B2H6 adsorbed on GaN(0001) with OH on 3/4 of the top Ga atoms and H2O on the remaining 1/4, intact molecule, surface coverage 0.95 nm^-2 | rev-vdW-DF2//r2SCAN+rVV10 (remark: not checked against measurements; the slab has an unscreened polarization field; the surface is metastable, as it has a lower form; at best metastable, as a reacted form is lower in r2SCAN+rVV10) | adsorption energy E_ads (negative = exothermic): -0.28 eV
α-cristobalite SiO2(101) with 4.9 single silanols per nm², reaction O-SnCl3* + H2O → O-SnCl2(OH)* + HCl (co-reactant's ligand exchange; following O-H* + SnCl4 → O-SnCl3* + HCl; the grafted Sn is bonded to one O of the surface), 1.63 nm² cell | HSE06-D3(BJ)//r2SCAN+rVV10 | calculated thin-slab Eg including surface states prior to reaction: 5.32 eV | top of the slab's occupied states referenced to vacuum before the step: -8.92 eV | lowest unoccupied energy level of the starting slab with respect to vacuum: -3.60 eV | calculated E_LUMO − E_HOMO of the thin slab in the TS configuration (surface states counted): 5.57 eV | calculated thin-slab band gap with surface states for the product surface after any gaseous product has desorbed: 5.74 eV | E_HOMO − E_vac of the slab after the reaction step with any gaseous product removed: -9.03 eV
a Ge vacancy near the interface of SiO2 on Si0.5Ge0.5(001) strained to Si, 4.9 Å into the Si0.5Ge0.5 from interface 2, at a site bonded to 2 Ge + 2 Si | r²SCAN (remark: one site in one model; not converged with the cell's size; the same calculation in HSE06 missed its lab check) | disproportionation energy U_eff for 2 D^q → D^(q+1) + D^(q−1), q = +1: 0.34 eV | disproportionation energy U_eff for 2 D^q → D^(q+1) + D^(q−1), q = 0: 0.29 eV
clean W(110) surface, band of the symmetric W-N stretch of N bonded to two C and two W (mixed with the motion of the slab's own bonds; one mode per cell) at the reacting site after the step SiMe3(NMe2) → SiMe3* + NMe2*, 1.1 nm² surface cell | rev-vdW-DF2 (remark: the product may have lower forms) | ⟨d⟩ of the stretching bonds: 2.221 Å
amorphous In-Zn oxide (In:Zn = 1:1), In atom (bonded to 5 O; 3.92 Å from the defect) at an O vacancy with one H 2.2 Å away (charge -1; as H on metal; the missing O was bonded to 2 In and 1 Zn; the metals nearest to the vacant site are In at 1.6 Å, In at 1.8 Å, Zn at 2.3 Å, In at 3.2 Å and In at 3.3 Å) | r²SCAN (remark: such values missed their lab check, which had only other elements; a learned potential made the glass; the structure isn't a minimum in HSE06; it may ionize in a larger cell; metals trap two of the electrons, and in HSE06 such forms are almost never as stable as charge +1) | ¹¹⁵In C_Q: -201 MHz | quadrupolar asymmetry: 0.16
the aqueous cleavage of the Ga-O bond of Ga(OH)2(H2O)-OSn(OH)3 (a cluster model of an oxide of In, Ga, Zn or Sn, such as IGZO or ITO) by H2O2 (keeping its O-O bond), 3 further explicit waters, etchant at 1 mol/L, a path on which the metal first binds the new group | ωB97M-V/SMD//B3LYP-D4 (remark: this method missed its lab check; includes the metal's uptake of water; the metal may hold too few waters; forms with a further bridge, which can be much lower, were left out) | electronic energy change on forming the reactant complex from the isolated reactants: -147.9 kJ mol⁻¹ | ΔE_elec of TS1 (Ga–O formation, H transfer) vs. separated reactants: -108.0 kJ mol⁻¹ | electronic energy of the second saddle point (Ga-O breaking) relative to the separated-reactant asymptote: -98.4 kJ mol⁻¹ | Eel(product complex) − Eel(separated reactants): -108.8 kJ mol⁻¹
CH4* → CH3* + H* on Al/Ru-terminated RuAl(110) | harmonic transition-state theory on optB88-vdW//rev-vdW-DF2 (remark: the same calculation in rev-vdW-DF2 missed its lab check on barriers) | 200 °C forward rate constant, log10(k/s⁻¹): 5.7 | 300 °C forward rate constant, log10(k/s⁻¹): 6.7 | 400 °C forward rate constant, log10(k/s⁻¹): 7.5 | log10 kb (s⁻¹ per site, unit coverages) at 300 °C: 7.6 | log10 of the reactive sticking coefficient at 300 °C: -4.6
V2N (P-31m), In migration by the vacancy mechanism, on V's site, paired with a vacancy of V | optB86b-vdW on r2SCAN geometries (remark: not checked against measurements; the host rearranges differently round the pair and the lone vacancy) | impurity–vacancy binding energy (positive if attractive): 0.92 eV
amorphous In-Ga-Zn-O (In:Ga:Zn = 1:1:2), O atom (neighbours Ga at 1.83 Å (which has 4 O), Zn at 1.89 Å (3 O), In at 2.11 Å (5 O); 3.67 Å from the defect) at an O vacancy (charge +2; the missing O was bonded to 1 In and 2 Zn; nearest metals Zn at 2.0 Å, Zn at 2.4 Å, In at 2.7 Å, Ga at 3.1 Å and Ga at 3.5 Å) | r²SCAN (remark: not checked against measurements; a learned potential made the glass; without the cell's charged background, about 0.2 eV higher per unit of positive charge; with the core hole its sign may differ) | O 1s binding energy shift without final-state effects, relative to the O average in the defect-free film: 0.28 eV | initial-state O 1s core-level binding energy shift relative to the same atom in the defect-free structure: -0.61 eV
reaction Ru(MeCp)2* → Ru(cyclo[C(CH2)CHCHCHCH])(MeCp)* + H* on Ru(0001) precovered with 7.5 NH per nm², supercell area of 1.59 nm² | rev-vdW-DF2 (remark: this method missed its lab check on clean surfaces' barriers; the layer has a lower arrangement that the search missed) | activation energy (Ea) relative to the adsorbed reactant state: 0.96 eV
reaction Ni(tmeda)Cl2* → Ni(tmeda)Cl* + Cl* on Ni/Si-terminated NiSi(111) precovered with 3.9 I per nm², 1.54 nm² cell, tmeda: tetramethylethylenediamine | rev-vdW-DF2 (remark: this method missed its lab check on clean surfaces' barriers) | activation energy (Ea) relative to the adsorbed reactant state: 0.37 eV
m-ZrO2, F–Nb defect pair (F_i–Nb_Zr), charge -2, spin 1, about C1 symmetry, nucleus: O with 3 Zr at 2.15 to 2.26 Å and 1 Nb at 2.18 Å, 2.18 Å from the atom with the most spin | r2SCAN on HSE06 geometries | oxygen-17 quadrupole coupling constant (QCC): 1.00 MHz | atomic spin population (Voronoi partitioning): 0.064 electrons
hexagonal NbSi2 (niobium silicide) (P6_222), interstitial Ir (Ir_i) | RPBE on r2SCAN geometries (remark: not checked against measurements) | solution energy of Ir relative to bulk Ir: 2.14 eV
palladium at the Σ9 (221)[1-10] symmetric tilt grain boundary in bcc molybdenum, ground-state solute position, one solute per 0.89 nm² of boundary | r²SCAN | nearest Mo neighbor distance of the Pd solute: 2.46 Å | q_Bader of the Pd solute: -1.06 e | Pd solute Voronoi volume: 15.0 Å3
hydroxylated β-Ga2O3(010), with 5.8 terminal OH and 5.8 bridging OH per nm², reaction O-GaEt2* + H2O2 → O-GaEt(OEt)* + H2O (oxidant's insertion; following O-H* + GaEt3 → O-GaEt2* + C2H6; the grafted Ga is bonded to one O and one OH of the surface), 1.37 nm² cell | transition-state theory on HSE06-D3(BJ)//r2SCAN+rVV10 (remark: not checked against measurements; a higher saddle may lie on the way; a lower path may exist; a structure isn't fully relaxed; the barrier may be largely the molecule's release from another site) | log10 of the rate coefficient in s⁻¹ for crossing the barrier out of the adsorbed state at 400 °C: 0.7
cubic SrTiO3 (Pm-3m), Be on Sr's site | r²SCAN (remark: this charge state isn't settled) | nearest-neighbor Be-O distance (charge state 0): 1.58 Å | Be displacement from the ideal lattice site, charge state 0: 1.40 Å